Computed values

Compound	Space group	Case	Method	Remark	log10 of the vacancy concentration per host atom required to trap 50% of the He at 100 °C	log10 of the vacancy concentration per host atom required to trap 50% of the He at 400 °C	log10 of the vacancy concentration per host atom required to trap 50% of the He at 800 °C
OsAl	Pm-3m	V_Os–He complex	r2SCAN meta-GGA	not checked against measurements	-46.0	-25.4	-15.9
iridium oxide	P4_2/mnm	V_Ir–He complex	r2SCAN+rVV10 on rescaled r2SCAN geometries	not checked against measurements	-13.7	-7.7	-4.8
tantalum	P4_2/mnm	one helium atom captured by a single vacancy, minimum-energy site among the crystallographically distinct Ta positions	PBEsol on rescaled r2SCAN geometries	not checked against measurements	-19.6	-11.0	-7.1
TiSi2	Cmcm	He trapped at a vacancy of Si, the lowest of the inequivalent Si sites	RPBE on rescaled r2SCAN geometries	not checked against measurements	-31.4	-17.9	-11.7